First-principles data

At the Boltzmann equation in r2SCAN level, cubic Cd₆PbO₈ (Fm3̄m, no. 225) shows a proportion of κL due to wave-like phonon tunnelling at 300 K (Boltzmann equation, r2SCAN) of 12.03 %, a highest-to-lowest directional ratio of lattice thermal conductivity κl at 300 K obtained by solving the BTE with r2SCAN force constants of 1.00, a lowest principal lattice thermal conductivity at 300 K from the phonon Boltzmann equation with r2SCAN force constants of 3.75 W/(m·K), a mean fractional phonon linewidth at T = 300 K from r²SCAN Boltzmann transport calculations of 6.25 % and a r2SCAN direction-averaged lattice thermal conductivity κL at 300 K of 3.75 W/(m·K).